Simulation summary

- Fe2CoPd9 (P4/mmm), +4.5% shear strain between [001] and [100]: optPBE-vdW near-Fermi-level density of states (DOS, window half-width ≈ 0.4 eV) 1.135 states/eV per atom, spin polarisation near the Fermi level -52.89 %, largest single-site spin moment (m_max) 3.192 Bohr magnetons
- Si5Te6 (C2/m, #12), at the lattice parameters of Si5Se6: r2SCAN near-Fermi-level density of states (DOS, window half-width ≈ 0.4 eV) 0.312 states/eV per atom
- Hf3S5TaTe3 (P3m1, #156): LDA near-Fermi-level density of states (DOS, window half-width ≈ 0.4 eV) 0.362 states/eV per atom
- Ga2Al4N3As3 (Cm): PBEsol near-Fermi-level density of states (DOS, window half-width ≈ 0.4 eV) 0.087 states/eV per atom
- HfZr2VN4 (Cm): N12 near-Fermi-level density of states (DOS, window half-width ≈ 0.4 eV) 0.431 states/eV per atom, largest single-site spin moment (m_max) 1.002 Bohr magnetons
- S3Se5V3Zr (Cm, #8): rev-vdW-DF2 near-Fermi-level density of states (DOS, window half-width ≈ 0.4 eV) 0.682 states/eV per atom, spin polarisation near the Fermi level 36.10 %, largest single-site spin moment (m_max) 1.018 Bohr magnetons
- Ru4Rh2NiAl7 intermetallic (C2/m, #12): HISS near-Fermi-level density of states (DOS, window half-width ≈ 0.4 eV) 0.183 states/eV per atom
- AsAuSb (P213, #198), under 4 GPa: PBEsol near-Fermi-level density of states (DOS, window half-width ≈ 0.4 eV) 0.379 states/eV per atom
- lanthanum copper oxide (La4CuO7) (C2/m, #12): PBEsol near-Fermi-level density of states (DOS, window half-width ≈ 0.4 eV) 0.062 states/eV per atom
- HfZnPd6 intermetallic (P4/mmm, #123): HSE06 (remark: doubtful: the average over energy may be far from the value at the Fermi level itself, and can even change the other way) near-Fermi-level density of states (DOS, window half-width ≈ 0.4 eV) 0.444 states/eV per atom
- Hf4MnRu intermetallic (Pmmn, #59): r2SCAN near-Fermi-level density of states (DOS, window half-width ≈ 0.4 eV) 0.568 states/eV per atom
- mu-Co6Ta7: MVS near-Fermi-level density of states (DOS, window half-width ≈ 0.4 eV) 1.033 states/eV per atom
- Fe12NiPd3 intermetallic (Pm-3m, #221): r2SCAN near-Fermi-level density of states (DOS, window half-width ≈ 0.4 eV) 0.723 states/eV per atom, spin polarisation near the Fermi level -63.70 %, largest single-site spin moment (m_max) 3.155 Bohr magnetons
- Hf2Se4Te6Zr3 (Cm, #8), under uniaxial strain of -4.5% in the [100] direction: rev-vdW-DF2 near-Fermi-level density of states (DOS, window half-width ≈ 0.4 eV) 0.291 states/eV per atom, strain energy E_s 11.53 meV per atom, σ_uniaxial (tensile > 0) -3.048 GPa
- HfZrTi2Pd2 intermetallic (I4/mmm, #139), I4/mmm site ordering, fraction of unlike pairs = 100%: PBEsol near-Fermi-level density of states (DOS, window half-width ≈ 0.4 eV) 0.761 states/eV per atom
- NbMoSi (Pnma), at 10 GPa: vdW-DF2 near-Fermi-level density of states (DOS, window half-width ≈ 0.4 eV) 0.664 states/eV per atom
- Zr2Hf4TaMoGe4 (I4mm): HSE06 near-Fermi-level density of states (DOS, window half-width ≈ 0.4 eV) 0.536 states/eV per atom
- IrRhZnAl intermetallic (F-43m, #216): mTASK (remark: doubtful) near-Fermi-level density of states (DOS, window half-width ≈ 0.4 eV) 0.261 states/eV per atom
- Mn2Co3Pt4Ni3 (P2/m): PBEsol near-Fermi-level density of states (DOS, window half-width ≈ 0.4 eV) 1.270 states/eV per atom, spin polarisation near the Fermi level -19.37 %, largest single-site spin moment (m_max) 3.201 Bohr magnetons
- Ti17O47 (P2/m): LDA near-Fermi-level density of states (DOS, window half-width ≈ 0.4 eV) 0.979 states/eV per atom, spin polarisation near the Fermi level -0.34 %, largest single-site spin moment (m_max) 0.098 Bohr magnetons
- HfZrCo4 intermetallic (P-3m1, #164): OFR2 near-Fermi-level density of states (DOS, window half-width ≈ 0.4 eV) 1.236 states/eV per atom, spin polarisation near the Fermi level -34.83 %, largest single-site spin moment (m_max) 1.031 Bohr magnetons
- chromium manganese selenide (Cr3MnSe8) (R-3m, #166), -4.5% biaxial strain in (0001), no Poisson relaxation: r2SCAN+rVV10 near-Fermi-level density of states (DOS, window half-width ≈ 0.4 eV) 0.398 states/eV per atom, spin polarisation near the Fermi level 60.94 %, largest single-site spin moment (m_max) 3.203 Bohr magnetons, strain energy E_s 38.98 meV per atom, avg. in-plane stress (+ = tension) -7.199 GPa
- Nb2Sb4Si4TaW (I4mm, #107): rev-vdW-DF2 near-Fermi-level density of states (DOS, window half-width ≈ 0.4 eV) 0.308 states/eV per atom
- barium titanium ruthenium oxide (Ba4TiRu3O12) (R-3m, #166), under 7.5 GPa: MS1 (remark: doubtful: the average over energy may be far from the value at the Fermi level itself, and can even change the other way) near-Fermi-level density of states (DOS, window half-width ≈ 0.4 eV) 0.308 states/eV per atom, spin polarisation near the Fermi level -42.34 %
- Sc2SiTe5Y3 (C2/m, #12), biaxially strained by -0.8% in the (010) plane: r2SCAN+D3(BJ) near-Fermi-level density of states (DOS, window half-width ≈ 0.4 eV) 0.283 states/eV per atom, strain energy E_s 1.665 meV per atom, avg. in-plane stress (+ = tension) -1.198 GPa
- W3Hf2Ta3C8 (P2/m), on the lattice of Cr3Hf2Ta3C8: HSE06 near-Fermi-level density of states (DOS, window half-width ≈ 0.4 eV) 0.225 states/eV per atom
- indium copper oxide (InCuO) (P21/m, #11), under 1.5 GPa: r2SCAN near-Fermi-level density of states (DOS, window half-width ≈ 0.4 eV) 0.134 states/eV per atom
- Pd6CoNi2Sn3 (C2/m): BLYP near-Fermi-level density of states (DOS, window half-width ≈ 0.4 eV) 0.694 states/eV per atom, spin polarisation near the Fermi level -45.14 %, largest single-site spin moment (m_max) 1.443 Bohr magnetons
- vanadium monosulfide (P63mc, #186), ferromagnetic alignment: PBEsol near-Fermi-level density of states (DOS, window half-width ≈ 0.4 eV) 0.955 states/eV per atom, spin polarisation near the Fermi level 3.60 %, largest single-site spin moment (m_max) 1.985 Bohr magnetons
- zirconium niobium rhenium sulfide (ZrNb2ReS8) (P3m1, #156), [1-100]–[11-20] shear strain: +4.5%: r2SCAN+D3(BJ) near-Fermi-level density of states (DOS, window half-width ≈ 0.4 eV) 0.535 states/eV per atom, strain energy E_s 4.335 meV per atom, shear component of the stress tensor 1.824 GPa
- CdCu2GeS2Te2 (Ama2, #40): vdW-DF2 near-Fermi-level density of states (DOS, window half-width ≈ 0.4 eV) 0.157 states/eV per atom
- MnPtS2 (R-3m), spins ferromagnetic: mBEEF near-Fermi-level density of states (DOS, window half-width ≈ 0.4 eV) 0.423 states/eV per atom, spin polarisation near the Fermi level -7.60 %, largest single-site spin moment (m_max) 2.102 Bohr magnetons